Compound  Space group  System  Functional  Remark  Result
4H-silicon carbide  -  P dopant on a Si site adjacent to a vanadium dopant on a Si site, 4H polytype, charge +1, spin 1/2, on the quasi-cubic site of Si and the quasi-cubic site of Si, about C1 symmetry, nucleus: Si with 4 C at 1.88 to 1.89 Å, 3.06 Å from the atom with the most spin  r2SCAN on HSE06 geometries  -  integrated spin magnetization in the atom's Voronoi volume 0.010 electrons
HfO2  Pca21  C on O's site next to Sc on Hf's site, charge 0, spin 1/2, on the O site with 3 Hf at a mean 2.10 Å, about C1 symmetry, nucleus: Hf with 6 O at 2.08 to 2.31 Å and 1 C at 2.35 Å, 2.35 Å from the atom with the most spin  HSE06  this charge is never the stable one; the electron may be partly the host's own  integrated spin magnetization in the atom's Voronoi volume 0.059 electrons; s-orbital spin population in the atom's PAW sphere 0.003 electrons; p-orbital spin population in the atom's PAW sphere 0.004 electrons; Nd↑ − Nd↓ in the atom's PAW sphere 0.044 electrons